Formula; Symmetry; Case; Functional; Surface energy [J/m2]; experiment
zinc selenide (ZnSe); P42/mnm; (100) surface plane, 10.3 Å thick film; r²SCAN; 0.26; ZnSe (F-43m): surface energy 0.6 J/m² ((110) face, fracture energy, fracture experiments)